* V6W5Mo in No. 12: hybrid DFT (HSE06) electronic density of states near the Fermi level (within about 0.4 eV) 0.745 states/eV per atom